When Au5In2 intermetallic (No. 66) is calculated with DFT-r2SCAN, the ΔH_f is -0.15 eV/atom. When the rubidium silver gold sulfide RbAg2AuS2 (No. 15) is calculated with DFT-HSE06, the ΔH_f is -0.52 eV/atom.